[r2SCAN ΔSCF] amorphous indium-gallium oxide (1:2 In:Ga), O atom (neighbours Ga at 1.92 Å (which has 5 O), In at 2.13 Å (6 O), In at 2.14 Å (6 O), In at 2.38 Å (6 O)), melt-quench model no. 3, without defects (remark: not checked against measurements; a learned potential made the glass): O 1s BE shift vs. mean O BE of the defect-free film = -0.45 eV
[r2SCAN] Ru in P6_3/mmc, No. 194, (0001) cleavage through a layer of substitutional Al on Ru sites, aluminum sheet concentration 7.9/nm², equivalent to 1 in every 2 primitive planar cells, neutral supercell, split at an interlayer distance of 2.13 Å (remark: not checked against measurements; r2SCAN probably overstates the clean faces' magnetism): change in unrelaxed cleavage energy per Al atom with respect to the pristine crystal = -0.89 eV, theoretical cohesive strength for rigid-block separation = 33.7 GPa, relative change in maximum cleavage stress compared with the pristine crystal = -14.9 %
[r2SCAN] amorphous In-Ga-Zn oxide (In:Ga:Zn = 1:4:1), Ga atom (bonded to 4 O; 3.55 Å from the defect) at an O vacancy (charge 0; the missing O was bonded to 1 In, 2 Ga and 1 Zn; nearest metals Ga at 1.5 Å, Zn at 1.7 Å, Ga at 2.3 Å, In at 2.3 Å and Ga at 3.5 Å) (remark: not checked against measurements; a learned potential made the glass; with the core hole its sign may differ): Ga 1s XPS binding energy shift (initial-state approximation) referenced to the mean of all Ga sites in the defect-free film = -0.35 eV, defect-induced initial-state shift in the Ga 1s binding energy of the same atom = -0.01 eV
[DD-r2SCAN + one-dimensional multiphonon theory with HSE06 coupling] diamond cubic Si, N_Si-Au_Si, total spin moment of 2 μB in the 0 charge state and 1 μB in the -1 charge state (remark: the spin is unsure; from an extrapolated curve; such values missed their lab check badly, and real capture can be far faster): σ_n(T = 300 K) for direct multiphonon capture of an electron at a defect of charge 0 = 9.4e-19 cm²
[CCSD(T)//ωB97X-D3(BJ)] the gas-phase dissociative ionization e⁻ + ZnH(OSiMe3) → ZnH + OSiMe3⁺ (rearranged) + 2 e⁻ (remark: not checked against measurements): thermochemical onset at 0 K = 10.88 eV
[r2SCAN] β-Ga2O3, F_O-Be_Ga, charge +1, at a 4-fold site of Ga and a 3-fold site of O, C1 symmetry, local vibrational mode: the only one, mainly a stretch of O-Be (remark: may lie within the host's longitudinal optical band): fraction of the mode's kinetic energy localized on the defect's Be atom = 0.58, squared amplitude of the normalised mass-weighted eigenvector on one O atom at a distance of 1.58 Å from the defect Be = 0.22, squared amplitude of the normalised mass-weighted eigenvector on one O atom at a distance of 1.64 Å from the defect Be = 0.03
[harmonic transition-state theory on r2SCAN+rVV10//rev-vdW-DF2] dissociation of adsorbed CH2N(CH)CH2CH2N into adsorbed CHN(CH)CH2CH2N and H on the Co/Si-terminated CoSi2(110) surface (remark: the same calculation in rev-vdW-DF2 missed its lab check on barriers): log10(k_f/s⁻¹) at 200 °C = 9.7, log10(k_f/s⁻¹) at 300 °C = 10.4, log10(k_f/s⁻¹) at 400 °C = 10.9, log10 of the site-normalized backward rate constant in s⁻¹ at unit coverages, 300 °C = 8.9
[PBEsol ΔSCF on r2SCAN+rVV10 geometries] uncovered (111) face of copper, C atom (in C11H10Co2O5; bonded to O and Co, and to Cu of the surface; C-O 1.17 Å, C-Co 1.84 Å, C-surface Cu 2.05 Å; one of 2 alike) of the adsorbed product of the step CCTBA → CO* + C11H10Co2O5* (CCTBA dissociates at its Co-C bond), adsorbate coverage of 1.14 per nm² (remark: its lab check passed, but had no case like this; the product may have lower forms): C 1s core-level binding energy relative to E_F (calibrated against one experimental peak) = 286.15 eV
[HSE06] α-Al2O3 in R-3c, C on Al's site next to La on Al's site, charge 0, spin 1/2, about C1 symmetry, nucleus: O with 1 C at 1.42 Å and 3 Al at 1.90 to 2.11 Å, 1.42 Å from the atom with the most spin: ¹⁷O principal hyperfine coupling constant (smallest in magnitude) = -25.2 MHz, intermediate-magnitude principal value of the ¹⁷O hyperfine tensor = -27.0 MHz, oxygen-17 hyperfine interaction tensor eigenvalue farthest from zero = -58.3 MHz, core spin-polarisation contribution to A_iso(¹⁷O) = 6.14 MHz
[r2SCAN] interstitial O at the Σ5 (310)[001] symmetric tilt grain boundary in rock-salt TiN, preferred interstitial site, areal solute density 1/0.57 nm⁻² (remark: not checked against measurements): ΔE for moving the solute from an interstitial site in bulk TiN to the segregation site (negative = downhill) = -4.82 eV
[PBE0-D3(BJ) on r2SCAN+rVV10 geometries] amorphous phase of Y2O3, one triplet O2 molecule, site of lowest insertion energy in one supercell, nearest atom of the unperturbed glass 1.74 Å from its center, tightest contact O–O 2.43 Å (remark: not checked against measurements; a learned potential made the glass; bonds of the glass change; the search can miss sites where the gas takes an electron or reacts; the gas is partly an ion, which semilocal DFT favours): energy of solution from the gas phase (negative if energetically favourable) = 0.80 eV
[binary-encounter-Bethe (BEB) theory on G0W0 levels//ωB97X-D3(BJ)] gaseous Mo(NtBu)(OH), name: (tert-butylimido)(hydroxo)molybdenum (remark: not checked against measurements): total electron ionization (EI) cross-section maximum = 22.2 Å², electron energy E_max at peak ionization cross section = 74 eV
[r2SCAN] In-Ga-Zn oxide (amorphous, 3:2:1 metal atomic ratio), In atom (bonded to 6 O at 2.11 to 2.36 Å), melt-quench model no. 5, without defects (remark: such values missed their lab check, which had only other elements; a learned potential made the glass): ¹¹⁵In C_Q = 131 MHz, electric field gradient asymmetry parameter = 0.40
[B2GP-PLYP-D3(BJ)//ωB97X-D3(BJ)] the gas-phase dissociative electron attachment e⁻ + In(OH)(Me-amd)2 → In(Me-amd)2 + OH⁻, Me-amd: N,N'-dimethylacetamidinato (remark: not checked against measurements): thermochemical onset at 0 K = 2.19 eV
[HSE06] near-interface V_O–F defect in the Al2O3/GaN(0001) stack, Al2O3/GaN interface #1 (Ga-polar, (0001)), 1.1 Å on the amorphous Al2O3 side (remark: one site in one model; includes a wider rearrangement of the stack; not checked against measurements): E_b (>0 bound) vs. interstitial F at 5.2 Å in a-Al2O3, E_F = E_CBM(GaN) = 0.22 eV
[r2SCAN] NbAl3 in I4/mmm, Ga migration by the vacancy mechanism, on Al's site, paired with a vacancy of Al (remark: not checked against measurements; activation energies built on it missed their lab check): activation energy for migration within the (001) plane = 1.13 eV, upper bound on the 3D migration barrier = 1.31 eV, highest saddle-point energy for solute jumps, relative to the most stable solute–vacancy pair = 0.96 eV
[harmonic transition-state theory on optB88-vdW//rev-vdW-DF2] Co(CO)3(NO)_ads → Co(CO)2(NO)_ads + CO_ads on the Al/Co-terminated (110) face of CoAl (areal density of preadsorbed Co = 17.6 nm⁻²), in-plane cell area 0.91 nm² (remark: the same calculation in rev-vdW-DF2 missed its lab check on clean surfaces' barriers; it may split as it lands; only an estimate, as no saddle converged; may be too fast, as any rise to the separated fragments isn't counted; further bonds break past the saddle): log10(k_f/s⁻¹) at 200 °C = 9.5, log10(k_f/s⁻¹) at 300 °C = 10.0, log10(k_f/s⁻¹) at 400 °C = 10.5
[ωB97X-D3(BJ)] the reactant complex of the gas-phase abstraction Ru(PhEt)(chd) + F → Ru(cyclo[C(CHCH3)CHCHCHCHCH])(chd) + HF, doublet; PhEt: ethylbenzene, chd: 1,3-cyclohexadiene: S_rel (298 K, 1 bar, separated reactants as zero) = -89.3 J/(mol K), internuclear distance R(Ru–F) of the additional bond between the two reactant fragments = 1.95 Å, Mayer bond order of the extra ruthenium–fluorine bond connecting the two reactant fragments = 0.58, net charge of the first reactant fragment from Hirshfeld population analysis = 0.38 e, N_α − N_β on the first reactant fragment = 0.94
[r2SCAN ΔSCF on r2SCAN+rVV10 geometries] amorphous SiO2 terminated with 2.1 OSiMe3 and 2.1 OH per nm², O atom (in O3; bonded to O, and to C of the surface) of reacted O3 (turned into CH3O3 (with CH3 from the slab, on Si)), adsorbate coverage of 0.69 per nm² (remark: its lab check passed, but had no case like this; one small patch, and a learned potential made the glass; the surface is metastable, as it has a lower form; other products may be lower): O 1s binding energy (referenced to the vacuum level of the adsorbate-free surface, calibrated to one measured line) = 538.78 eV, ΔBE(O 1s) vs. the substrate peak = 1.20 eV, initial-state component of the O 1s binding energy shift with respect to the substrate line = 1.33 eV, final-state (screening) contribution to the O 1s binding energy shift from the substrate line = -0.13 eV
[rev-vdW-DF2] amorphous InGaZnO4 with 6.9 OH per nm², band of the Ga-O stretch of O bonded to Al, Ga and In (mixed with the symmetric In-O stretch of O bonded to Al, Ga and In; one mode per cell) at the reacting site after the step O-H* + O-AlMe2* → (O)2AlMe* + CH4 (earlier: AlMe3 monomer binds at O-H and loses Me as CH4), 1.2 nm² cell (remark: one small patch, and a learned potential made the glass; the product may have lower forms): average bond length for the stretching mode = 1.923 Å
[LC-ωPBE-D3(BJ)/SMD//B3LYP-D4 with no outer waters] the aqueous equilibrium [Ce(H2O)8]³⁺ + H2NSO3⁻ ⇌ [Ce(H2NSO3)(H2O)8]²⁺, ligand, in any protonation state: sulfamate (remark: the same calculation in ωB97M-V/SMD missed its lab check; the method's mean absolute error on like measurements is 10.4 log units): log₁₀ K_bind (25 °C) = 0.8
[harmonic transition-state theory on RPBE//rev-vdW-DF2] reaction Sc(cyclo[CCHCHCHCH])Cp2* → ScCp2* + cyclo[CCHCHCHCH]* on Al/Sc-terminated Al3Sc(111) (remark: the surface itself rearranges; an adsorbate's ring lies on the surface, and has nearly left its metal): log10(k_f/s⁻¹) at 200 °C = 5.6, log10(k_f/s⁻¹) at 300 °C = 6.8, log10(k_f/s⁻¹) at 400 °C = 7.6
[HSE06] O-deficient site (V_O) with added F close to the a-HfO2/a-In3GaZn2O8 interface, d_int = 0.5 Å (in a-In3GaZn2O8, from interface #2) (remark: one site in one model; the defect moves or rebonds away from this site; a lower structure may be missing; not checked against measurements): E_B, positive when bound, relative to interstitial F 5.4 Å deep in amorphous In3GaZn2O8, E_F = E_VBM of amorphous In3GaZn2O8 = 1.59 eV, binding energy relative to interstitial F 5.4 Å into amorphous In3GaZn2O8, bound positive, midgap Fermi level of amorphous In3GaZn2O8 = 1.59 eV
[optB88-vdW on rev-vdW-DF2 geometries] clean monoclinic ZrO2(-111), ordered monolayer of the alcohol C10H5F17O (R-OH → RO* + H*, R = 1H,1H,2H,2H-perfluorodecyl, H* on a surface anion), 3-molecule cell, 3.38 molecules/nm² (remark: this kind of calculation missed its lab check; such changes were mostly too negative; protons moved, so the layer isn't quite the equation's product): coating-induced vacuum level shift without band bending = 0.02 eV